hydroxylated wurtzite ZnO(0001) (5.6 bridging OH/nm²), Hf atom (bonded to 4 N, and to 2 O of the surface) of intact adsorbed Hf(NMe2)4, at a coverage of 0.92/nm² by r2SCAN+rVV10 (remark: the slab has an unscreened polarization field; a bond of the surface opens) -> minimum Hf–N bond length 2.09 Å, largest bond length d(Hf–N) 2.25 Å, distance from Hf to the nearest surface O atom 2.21 Å, max. Hf-O bond length (adsorbate-substrate) 2.22 Å, height along the surface normal, measured from the adsorbate-free slab's topmost heavy atom 1.7 Å
F-terminated α-cristobalite SiO₂(101) (4.9 F/nm²), Hf atom (bonded to 4 N, and to F of the surface) of intact adsorbed Hf(NEtMe)4, at a coverage of 0.61/nm² by r2SCAN+rVV10 -> minimum Hf–N bond length 2.00 Å, largest bond length d(Hf–N) 2.30 Å, hafnium–fluorine bond distance to the surface 2.26 Å, height along the surface normal, measured from the adsorbate-free slab's topmost heavy atom 2.0 Å